DFT results

Crystal	Symmetry	Method	Average volume per atom [Å^3/atom]
Ta₄NbCN₄	P3m1, No. 156	MACE-MPA-0 (machine-learned potential)	11
VPtTe₄	P-3m1, No. 164	LDA	24